Sb4As2S3 [C2/m] / SevenNet-l3i5 (machine-learned potential) (remark: doubtful: it relaxed to a cell whose proportions differ from the given one's by over 8%) / shear modulus (Hill average): 9.21 GPa / Young's modulus (Hill average): 24.02 GPa / highest zone-centre vibration of the computed cell: 233.6 cm⁻¹ / Poisson's ratio (Hill average): 0.304 / longitudinal speed of sound in a polycrystal: 2.616 km/s / transverse speed of sound in a polycrystal: 1.388 km/s
Fe5Pt3Pd2 [P4/mmm] / MACE-MPA-0 (machine-learned potential) (remark: without LO-TO splitting) / highest zone-center phonon frequency: 234 cm-1
Ni2PtIrSi4 [Pm], As incorporated on the Si sublattice (next to 2 Ir, 2 Ni, 2 Pt and 2 Si), 12.5% As / r²SCAN / lattice constant a: 7.862 Å / lattice constant b: 3.516 Å / lattice constant c: 7.935 Å / mean distance from the doped site to its 8 nearest neighbours: 2.572 Å / change in volume per atom: 1.868 %
Sn2In22Pd3Y6 [P1], close pair / r²SCAN / density of states within about 0.4 eV of the Fermi level: 0.369 states/eV per atom / interaction energy of the pair (negative for attraction): 0.122 eV
ScHf2NiCu2Al3 [Amm2], (010) surface, 5.6 Å film / HSE06 / calculated band gap: 0.00 eV
VSe2, I incorporated on the Se sublattice in a sheet, 7.14% I / PBEsol / density of states within about 0.4 eV of the Fermi level: 0.471 states/eV per atom / spin polarisation near the Fermi level: -30.34 % / net spin moment of the cell: 5.921 μB / largest spin moment on one atom: 0.797 μB
Y4IrAg3 [P4/mmm], (110) surface, 4.9 Å film / r²SCAN / work function: 3.13 eV
Ba2CN2Br2 (010) [C2/m], 11.5 Å film / HSEsol / electron affinity: 1.31 eV
Sc5SiS5 [C2/m], Lu incorporated on the Sc sublattice (site 1 of 3), 1 in 20 / optB88-vdW / density of states within about 0.4 eV of the Fermi level: 0.232 states/eV per atom
Cu2AgSrSb2 [P-3m1], Ga incorporated on the Sb sublattice, 1 in 8 / r²SCAN / substitution energy: 0.61 eV
PtNiO3 (11-20) [R-3], 7.7 Å film / r²SCAN (remark: not the ground state) / calculated band gap: 0.00 eV
La2PtNiZn4 [Amm2] / PBEsol / density of states within about 0.4 eV of the Fermi level: 0.472 states/eV per atom
CuBa2Si3 [Fmmm] / r²SCAN / density of states within about 0.4 eV of the Fermi level: 0.315 states/eV per atom
Au2YMg2 [I4/mmm], Cu incorporated on the Au sublattice, 1 in 10 / PBEsol / density of states within about 0.4 eV of the Fermi level: 0.534 states/eV per atom
Zr3Ir4 [R-3] / PBEsol+SOC / density of states within about 0.4 eV of the Fermi level: 0.618 states/eV per atom
Fe5Sn [P-3m1], (10-10) surface, 10.6 Å film / HISS / calculated band gap: 0.00 eV